HfRh (Pmma) | PET-OMAD-S (machine-learned potential) (remark: doubtful: it relaxed to a cell whose proportions differ from the given one's by over 8%) | GH: 27.49 GPa | Young's modulus (Voigt–Reuss–Hill average): 78.48 GPa | highest phonon frequency at q = 0 for the cell used in the calculation: 152.5 cm^-1 | isotropic Poisson ratio (VRH): 0.427 | polycrystalline longitudinal elastic wave velocity vl: 3.957 km s⁻¹ | polycrystalline shear wave velocity: 1.409 km s⁻¹
RbKTiCl₆ (I-4), using the RbKZrCl₆ cell parameters | DFT-PBEsol | calculated minimum direct band gap: 2.245 eV
Pd₂Co₈Ni (C2/m) | DFT-HSE06 | net magnetic moment μ: 1.57 μB/atom
AgBSi4N4 (P-43m) | DFT-HSE06 | me*: 0.55 m_0
AgC₆F₅ (Cmcm) | vdW-DF2 | calculated bandgap: 2.99 eV
MgLaIrGe₂ (I-4m2), +1.2% [001] uniaxial strain | HSEsol | volume per atom: 19.2 Å³ per atom
C₁₀H₁₀F₆ClN₂P (C2/m), +4.5% [100]/[010] shear strain | rVV10 (remark: doubtful: the differences between the cells may be largely numerical noise or rounding) | calculated minimum direct band gap: 4.214 eV
Zr2TiCo3Cu6 (Cmmm) | DFT-r2SCAN | volume per atom: 12.9 Å³ per atom
In₅As₃S₃ (Pmm2), under biaxial strain of +2.4% in the (010) plane | DFT-PBEsol | volume per atom: 29.2 Å³ per atom
MgCd₂Zn₂O₅ (I-4m2), under biaxial strain of +1.6% in the (001) plane | DFT-PBEsol | optical transition energy (median): 4.037 eV | energy difference ΔE with respect to the unstrained lattice: 1.418 meV atom⁻¹ | ⟨σ∥⟩ (tension positive): 1.077 GPa
ordered Hf₀.₅Ti₀.₅Te₂ (Imma) | PET-OMat-S (machine-learned potential) (remark: doubtful: it includes the strain energy of another functional's geometry) | relative energy vs. the P2/c polymorph: 28.71 meV atom⁻¹
Sc3CP (Cmcm) | PET-OMAD-S (machine-learned potential) (remark: without LO-TO splitting) | top zone-centre optical mode: 520 cm^-1
Ti₂Pt₃S₄Se₆ (P3m1) | HSE06+D3(BJ) (remark: doubtful: it includes the strain energy of another functional's geometry) | formation energy per atom: -0.82 eV per atom
LiAu₂F₄ (Fd-3m) | SevenNet-l3i5 (machine-learned potential) | frequency of the lowest Γ-point optical mode (negative values denote imaginary frequencies): -154.2 cm^-1
MgVF₆ (R-3) | GAM (remark: doubtful: it includes the strain energy of another functional's geometry) | formation energy per atom: -3.03 eV per atom
Ba2Ca2Hg2AsPBi2 (Cm) | DFT-r2SCAN | theoretical density: 6.800 g/cm^3 | avg. NN distance rNN: 2.979 Å | cell length a: 18.84 Å | b-axis lattice constant: 4.546 Å | unit-cell parameter c: 7.297 Å | angle between the a and c axes of the conventional cell: 90.27 deg
Hg₂GeSiAs₄ (P1) | PET-OMAD-S (machine-learned potential) | volume per atom: 24.7 Å³ per atom
Ti₄TaSi₅ (P4/mmm), using the Ti₄TaAl₅ cell parameters | DFT-r2SCAN | N(E) within ~0.2 eV of EF: 0.568 states/eV per atom
SrCu2O2 (I41/amd) | DFT-PBEsol | me*: 0.28 m_0
Ta₂Nb₃Pd (Cmmm) | DFT-PBEsol | volume per atom: 17.0 Å³ per atom
C₂₈H₂₄N₂O₄S₄ (P-1), pressure: 1.5 GPa | HLE16 | me*: 2.11 m_0
ordered Ga₀.₄Al₀.₆N (Imm2), +6.75% [001]/[100] shear strain | CHGNet 0.3.0 (machine-learned potential) | energy difference ΔE with respect to the unstrained lattice: 15.93 meV atom⁻¹ | tangential stress: 6.773 GPa
MnBAsO (Pmc21) | DFT-PBEsol | net magnetic moment μ: 0.00 μB/atom
Ta₂CoMo₆ (C2/m) | DFT-HSE06 | volume per atom: 15.7 Å³ per atom
Sc₂MnGa (P4/mmm) | MACE-MPA-0 (machine-learned potential) | volume per atom: 18.2 Å³ per atom
C₃H₆N₈ (P-1), pressure: 3 GPa | HSE06+D3(BJ) | calculated bandgap: 5.21 eV
Cu₄Cd₂SnSiS₂Se₆ (Cm) | SevenNet-l3i5 (machine-learned potential) | volume per atom: 23.3 Å³ per atom
CrO (P42/mmc), -2.4% biaxial strain in the (001) plane, other dimensions held | WC | net magnetic moment μ: 0.00 μB/atom
BaTiO3 (Pm-3m), at 12 GPa | DFT-r2SCAN | cell length a: 3.920 Å | theoretical density: 6.426 g/cm^3 | avg. NN distance rNN: 2.123 Å [experimental value: BaTiO3 (cubic perovskite, Pm-3m) at ambient pressure: density = 6 g/cm³; BaTiO3 (cubic, Pm-3m) at ambient pressure: a = 4.01 Å (above 120 C)]
Ti₂Co₄Al₃ (P-3m1) | r2SCAN-L (remark: doubtful: it includes the strain energy of another functional's geometry) | formation energy per atom: -0.55 eV per atom
Ru₇Rh₂Ni (P3m1), -4.5% (0001) biaxial strain, out-of-plane dimension fixed | DFT-PBEsol | calculated bandgap: 0.00 eV
Ga₃Al₄As₄Sb₃ (R3m) | DFT-PBEsol | volume per atom: 25.3 Å³ per atom